r²SCAN-D4//PBE0-D3(BJ) predicts that the gas-phase reaction Hf(MeCp)2Me(OMe) + HF → Hf(MeCp)2F(OMe) + CH4 has an enthalpy of reaction at 298 K of -217.2 kJ mol⁻¹.
PBE0-D3(BJ)//ωB97X-D3(BJ) predicts that the gas-phase ion-pair process e⁻ + CrO2(OH)2 → CrO2(OH)⁺ + OH⁻ + e⁻ (remark: not checked against measurements) has a thermodynamic threshold energy at 0 K of 12.07 eV.
ωB97M-V/SMD//B3LYP-D4 gives the aqueous cleavage of the Si-N bond of Si(SiH3)(NH2)2-NHSiH3 (a cluster model of silicon-rich nitride) by HF with H3O⁺ (with 3 extra water molecules treated explicitly, 1 mol L⁻¹ preassembled etchant, via an associative pathway) (remark: this method missed its lab check) an electronic energy of the entrance-channel complex relative to the separated-reactant asymptote of -98.8 kJ mol⁻¹, an electronic energy of the Si–F bond-forming first transition state with respect to the separated reactants of -103.9 kJ mol⁻¹, a relative electronic energy of the first intermediate (adduct, separated reactants = 0) of -185.1 kJ mol⁻¹, a ΔEel(TS2, Si–O formation) vs. separated reactants of -151.4 kJ mol⁻¹, an Eel(INT2, adduct) − Eel(separated reactants) of -166.5 kJ mol⁻¹ and an E_elec(TS3, H transfer) − ΣE_elec(isolated reactants) of -155.3 kJ mol⁻¹.
ωB97M-V//ωB97X-D3(BJ) predicts that gaseous SiMeF2 (name: difluoro(methyl)silicon) has a contribution of silicon 3p atomic orbitals to the molecular orbital holding the excess electron in the relaxed anion of 41 %, a contribution of silicon 3s atomic orbitals to the molecular orbital holding the excess electron in the relaxed anion of 28 %, a contribution of fluorine 2p atomic orbitals to the molecular orbital holding the excess electron in the relaxed anion of 10 %, a contribution of carbon 2p atomic orbitals to the molecular orbital holding the excess electron in the relaxed anion of 9 %, an added-electron orbital character not attributable to occupied free-atom shells (geometry-optimized anion) of 6 % and an RMS orbital radius of the additional electron in the relaxed negative ion of 1.8 angstrom.
CCSD(T)//PBE0-D3(BJ) predicts that the gas-phase reaction SiH3(NMe2) + NH3 → SiH3(NH2) + HNMe2 (remark: not checked against measurements; the barrier from the reactants' complex may be much higher) has an enthalpy of activation, ΔH‡, at T = 298 K for a single step, with separated reactants as the zero of enthalpy of 108.8 kJ mol⁻¹.
r²SCAN+rVV10 predicts that the reaction MoO2(acac)2 → C10H13MoO6* + H* (by C-H scission; MoO2(acac)2 = bis(acetylacetonato)dioxomolybdenum) at a full inhibitor layer of (dimethylamino)trimethylsilane (bound by SiMe3(NMe2) → SiC5H14N* + ½ H2; 2.0 per nm²), less one molecule per cell, on Mo(110) (clean surface) (1.54 nm² supercell) (remark: not checked against measurements) has a ΔETS (vs. separated reactants) of -5.53 eV, an activation barrier relative to the adsorbed state of 0.19 eV, an increase in TS energy caused by the inhibitor, relative to the uninhibited surface, each at its best site of 1.00 eV and a reaction energy from the separated reactants to the adsorbed products of -6.22 eV.
optB88-vdW//rev-vdW-DF2 predicts that the elementary step NH3(ad) → NH2(ad) + H(ad) on acac-modified Rh(111) (ligand density 1.3 nm⁻²) (1.57 nm² cell, acac: acetylacetonate) (remark: the same calculation in rev-vdW-DF2 missed its lab check on clean surfaces' barriers) has an activation energy from the adsorbed reactant of 1.47 eV and a reverse barrier referenced to the products adsorbed separately of 1.13 eV.
LDA on r²SCAN+rVV10 geometries predicts that a vacancy of Pb paired with a vacancy of O at the head-to-tail 90° domain wall on (101) in tetragonal PbTiO3 (charge 0, defect at (0, 0, 0) and (-0.5, 0, -0.5) of the non-polar parent's cell, one defect per 89 Å² of wall) (remark: not checked against measurements) has a domain-wall binding energy of the defect (positive = bound) of 0.270 eV and a magnitude of the energy change of the defect from one domain to the other of 0.011 eV.
PBE0-D3(BJ) predicts that the gas-phase reaction SeMeEt → SeMe + Et has a Se-C bond distance to the departing ligand in the reactant complex of 1.951 angstrom, a total Wiberg-Mayer bond order to the leaving ligand of 0.99, a relaxed force constant of the dissociating bond of 249 N/m, a net Bader charge on the leaving group in the reactant of -0.07 e and an electronic dissociation energy to unrelaxed fragments of 306 kJ mol⁻¹.
r²SCAN+rVV10 gives a neutral C atom on Si's site in clean Si(001)-2×1, calculated in a cell of four dimers (1.18 nm² cell) (remark: its k-points omit Γ, so the gap may be too wide) a highest occupied level of the slab (with C in the sixth atomic layer, relative to vacuum) of -5.34 eV, a lowest unoccupied level of the slab (with C in the sixth atomic layer, relative to vacuum) of -4.87 eV, a highest occupied level of the slab (with C in the ninth atomic layer, relative to vacuum) of -5.34 eV and a lowest unoccupied level of the slab (with C in the ninth atomic layer, relative to vacuum) of -4.88 eV.
LAK on r²SCAN geometries gives an In atom (neighbours O at 2.07, 2.14, 2.20, 2.24, 2.40 and 2.51 Å; H at 2.13 Å; nearest metal In at 3.21 Å; 2.13 Å from the defect) at interstitial H (charge 0; as H on metal; nearest metals Zn at 1.7 Å, In at 2.1 Å, In at 2.7 Å, In at 3.1 Å and Ga at 3.3 Å) in amorphous-phase InGaZnO4 (remark: a learned potential made the glass; the structure isn't a minimum in HSE06; the isotropic part lacks core polarization; this form is never the stable one in HSE06) a ¹¹⁵In Fermi contact hyperfine coupling of -156 MHz, a principal value of A(¹¹⁵In) with the smallest magnitude of -133 MHz, an A_mid(¹¹⁵In) (hyperfine principal value of intermediate magnitude) of -165 MHz and a principal hyperfine parameter Aii of ¹¹⁵In (largest in magnitude) of -170 MHz.
scalar-relativistic MP2 predicts that an isolated neutral Fe–Nb atom pair (pair energy minus the sum of the isolated-atom energies, lowest state found) (remark: not checked against measurements; far from CCSD(T), as second order isn't enough) has an E_int at R = 1.2 Å of 23.50 eV, an E_int at R = 1.4 Å of -1.771 eV and an E_int at R = 1.8 Å of -5.012 eV.